(100)-oriented ScHfTaO6 surface (P42nm), 4.8-Å-thick slab | LDA | ionization energy: 7.9 eV
(100)-oriented YAu2Ga2 surface (I4/mmm), 6.0-Å-thick slab | LDA (remark: doubtful: it includes the strain energy of another functional's geometry) | surface energy per unit area: 1.5 J m-2
Y2Cu3InGa4 (C222) | BEEF-vdW | DOS near EF (about ±0.4 eV): 0.377 states/eV per atom
Ca2Pt3AlSi4 (C222), Ni at the Pt position (Ni(Pt)) (4-fold site), substituted fraction x = 1/9 | HSE03 | DOS near EF (about ±0.4 eV): 0.310 states/eV per atom
(100)-oriented ZrAg2 surface (I4/mmm), 3.5-Å-thick slab | r²SCAN+SOC | DOS near EF (about ±0.2 eV): 0.620 states/eV per atom
RuRh2Co (P4/mmm), (110) surface, 7.5 Å film | PBEsol | work function Φ: 5.1 eV
(100)-oriented RuCo2CuAl4 surface (I4/mmm), 9.8-Å-thick slab | r²SCAN+rVV10 | surface energy per unit area: 2.3 J m-2
CoNi2Al2 (I4/mmm) | PBEsol+DMFT | largest persistent d-electron local moment in the paramagnet: 0.090 Bohr magnetons | maximum short-time (τ = 0) d-shell moment: 1.319 Bohr magnetons | quasiparticle mass renormalisation: 1.389